First-principles data

crystal  space group  case  functional  remark  result  experiment
Y2Pt4Ga3Si  C222  lead-on-gallium substitution (PbGa) (4-fold site), 1 in 9  r²SCAN  -  density of states within about 0.4 eV of the Fermi level 0.409 states/eV per atom  -
Sr4Sn2PO7  Cm  close pair  PBEsol  -  calculated widest gap near the Fermi level 0.321 eV; calculated gap between filled and empty levels 0.321 eV  -
Hf5S7Se3  Cm  -  r²SCAN+D3(BJ)  -  hole mass (harmonic mean over directions) 0.463 m_e  -
HfMnO4  P2/c  nitrogen-on-oxygen substitution (NO) (next to 2 Hf and 1 Mn), 1 in 16  PBEsol+U  not the ground state; doubtful  net spin moment of the cell 11 μB; largest spin moment on one atom 2.958 μB  -
α-mercury(II) sulfide  -  -  DSH  -  calculated widest gap near the Fermi level 2.357 eV; calculated gap between filled and empty levels 2.357 eV  band gap = 2.0 eV (α (cinnabar, hexagonal))
Ca4La4Ag16Si15Ge  I4mm  -  LDA  -  density of states within about 0.4 eV of the Fermi level 0.267 states/eV per atom  -
Mo4S5Te3  Pm  neutral tellurium-on-sulfur antisite defect (TeS) (site 5 of 5), 24-atom cell, from the pure elements  N12  doubtful: it includes the strain energy of another functional's geometry  formation energy 0.59 eV  -
Ag8CuIn5  P3m1  Zn substituting for Ag (site 6 of 8), 12.5% Zn  LDA  -  density of states within about 0.4 eV of the Fermi level 0.319 states/eV per atom  -
LaScPt2Ge2  C2/m  -  PBEsol  -  calculated band gap 0.00 eV  -
MgY2  P4/mmm  -  r²SCAN  -  lattice constant a 3.730 Å; lattice constant c 12.83 Å  -
Sc5Ir4Pd  P4/mmm  (110) face, 4.5 Å film  PBEsol  -  work function 3.82 eV  -
SrIr2Si2  I4/mmm  -  BLYP  -  density of states within about 0.2 eV of the Fermi level 0.263 states/eV per atom  -